Calculated properties

Al6PAs3Sb2 in P3m1, neutral Sb vacancy (site 1 of 2), 48-atom cell, from the pure elements by r2SCAN (remark: doubtful) -> E_f 3.2 eV
L10 CoPt in P4/mmm, Sn substituting for Pt, 1 in 16 by r2SCAN -> cell length a 2.685 Å, lattice parameter c 3.748 Å, average distance from the dopant site to its 12 nearest neighbors 2.736 Å, change in cell volume per atom 1.254 %
tetragonal UGeO4(001) in No. 88, 5.5 Å thick by PBEsol -> surface energy 1.0 J/m²
cubic RhRuZrMg in No. 216 by PBEsol -> density of states within about 0.4 eV of the Fermi energy 0.562 states/eV per atom
rhombohedral AlCo4Mn2Ge in No. 166, Cu replacing Mn, 1/8 substitution by r2SCAN -> energy of substitution 1.1 eV
LaIr4Se8 in R-3m, I substituting for Se (site 1 of 2), 1 in 16 by r2SCAN -> cell length a 7.613 Å, lattice parameter c 18.60 Å, average distance from the dopant site to its 3 nearest neighbors 2.738 Å, change in cell volume per atom 0.875 %
cubic Mn2WSi in No. 225, Mo replacing W, 1/8 substitution by PET-OMAD-S (machine-learned potential) -> energy of substitution 0.0 eV
hexagonal Co6TiP4 in No. 187, C replacing P (6-fold site), 1/12 substitution by vdW-DF2 -> density of states within about 0.4 eV of the Fermi energy 0.790 states/eV per atom
hexagonal SnTi2 in No. 194 by PBEsol -> cell length a 4.692 Å, lattice parameter c 5.568 Å [observed: a = 4.65 Å (hP6)]
MgCu2 in P63/mmc, neutral Mg vacancy, 36-atom cell, Cu-rich by r²SCAN-L (remark: doubtful: it includes the strain energy of another functional's geometry) -> E_f 1.2 eV
monoclinic Zn2Cd3MgO6 in No. 8, neutral H in an interstitial position, 24-atom simulation cell, with respect to the elemental phases by r2SCAN -> E_f 0.3 eV
hexagonal IrRu3(10-10) in No. 194, 9.3 Å thick by LDA (remark: doubtful) -> density of states within about 0.2 eV of the Fermi energy 1.410 states/eV per atom
monoclinic Ir3FeRu in No. 12 by TM -> calculated band-gap energy 0.0 eV
cubic BiAgSr2(110) in No. 225, 8.4 Å thick by TM (remark: doubtful: it includes the strain energy of another functional's geometry) -> surface energy 0.6 J/m²
tetragonal NbHf2CN2 in No. 107 by HSE06 -> density of states within about 0.4 eV of the Fermi energy 0.266 states/eV per atom
tetragonal Cd7S5Se2 in No. 119, neutral vacancy on the Cd sublattice (site 1 of 4), 28-atom simulation cell, with respect to the elemental phases by r²SCAN+D3(BJ) (remark: doubtful: it includes the strain energy of another functional's geometry) -> E_f 4.3 eV